Calculated properties

Task: estimate the PBEsol+SOC result for hexagonal CuLa (No. 194).
Answer: electronic density of states near the Fermi level (within about 0.2 eV) 0.985 states/eV per atom

Q: What does GGA-PBEsol give for hexagonal In₂Ni₆SbSn (No. 187)?
A: The electronic density of states near the Fermi level (within about 0.2 eV) is 0.584 states/eV per atom.